formula	system	method	quadrupole coupling eQVzz/h of ⁷³Ge [MHz]	field-gradient asymmetry η	net spin on the atom (in its Voronoi cell) [electrons]	net s spin on the atom (in its PAW sphere) [electrons]	net p spin on the atom (in its PAW sphere) [electrons]	net d spin on the atom (in its PAW sphere) [electrons]
argutite (germanium dioxide)	Mo replacing Ge, charge +1, spin 1/2, about D2h symmetry, nucleus: Ge with 6 O at 1.87 to 1.94 Å, 3.47 Å from the atom with the most spin, mean of 4 alike	HSE06 hybrid DFT	18.6	0.76	0.005	0.002	0.003	0.001